| compound | space group | method | remark | heat of formation [eV/atom] |
|---|---|---|---|---|
| AlB₃N₃P | R3m, #160 | MACE-MPA-0 (machine-learned potential) | - | -0.60 |
| TiPd₂Sn | I4/mmm, #139 | DFT-HSE06 | doubtful: it includes the strain energy of another functional's geometry | -0.77 |
| Ca3SrTaNbO9 | P3m1 | AM05 | - | -2.94 |
| CaTlSbBr₆ | P312, #149 | r2SCAN+SOC | - | -1.39 |
| LiHfNO | Pmmn | SevenNet-l3i5+D3(BJ) (machine-learned potential) | - | -2.31 |
| MnAu7 | I4/mmm | DFT-PBEsol | - | 0.01 |
| VTaNbC₃ | Imm2, #44 | DFT (LDA) | doubtful: it includes the strain energy of another functional's geometry | -0.55 |
| HfVGa | Imma | DFT-HSE06 | - | -0.37 |